First-principles data

ZnAl2SnN4 (P1) was studied in r²SCAN, where its energy relative to the Pm ordering with 46% unlike pairs equals -5.214 meV atom⁻¹.
Within LDA, As2TeSeBr2 (P1) (remark: doubtful: it includes the strain energy of another functional's geometry) is found to have an energy relative to the Pm ordering with 46% unlike pairs of 86.28 meV atom⁻¹.